[rev-vdW-DF2] 2L WS2 (R-type, AbA BcB → AbA CaC sliding), +1% equibiaxial strain, bottom-up stacking notation, uppercase anions (remark: not checked against measurements; sensitive to the choice of valence shells): interlayer E_bind = 22.08 meV/Å^2, sliding barrier ΔE = 15.94 meV per unit cell, energy barrier per unit area for interlayer sliding = 1.796 meV/Å^2, maximum interlayer shear stress = 493 MPa
[r2SCAN+rVV10] a-Al2O3 with a surface OH coverage of 7.2 per nm², reaction O-H* + hexyne → O-(hexyne·H)* (hexyne = 3-hexyne), lateral cell area: 1.11 nm² (remark: one patch of a glass that a learned potential made; the slab has a lower form): dTS(H–C) of the bond formed in the reaction = 1.31 Å, dTS(C–O) of the bond formed in the reaction = 2.08 Å, dTS(O–H) of the bond cleaved in the reaction = 1.27 Å, minimum possible magnitude of the transition state's imaginary frequency = 769 cm-1, zero-point energy difference between the transition state and the separated reactants = -0.07 eV
[DFT-r2SCAN] RhAl in Pm-3m, interstitial C, most stable site, C next to 2 Al and 4 Rh, C taken from diamond (remark: not checked against measurements): solution energy E_sol excluding zero-point energy = 4.49 eV
[BEEF-vdW on rev-vdW-DF2 geometries] bare (100)-oriented TiN surface, ordered monolayer of the phosphonic acid C10H6F17O3P (R-PO(OH)2 → RPO3H* + ½ H2, R = 1H,1H,2H,2H-perfluorodecyl), grafting density 3.74 molecules/nm², 2 per simulation cell (remark: this kind of calculation missed its lab check; such changes were mostly too negative): ΔWF upon coating = 1.83 eV